Simulation summary

MACE-MPA-0 (machine-learned potential) gives Sc$_2$CaSnO$_6$ (R3, No. 146) a formation energy of -3.01 eV/atom.